[r2SCANh] TlIn₆Al₈IrO₂₄ (space group P3̄m1, no. 164): crystal density = 6.51 g/cm3
[r²SCAN] GaZr₄Si₂Te₄ (space group P2/m, no. 10), ISPIN = 1: crystal density = 5.81 g/cm3, cohesive energy = 4.82 eV per atom, DOS at E_F = 0.309 per eV per atom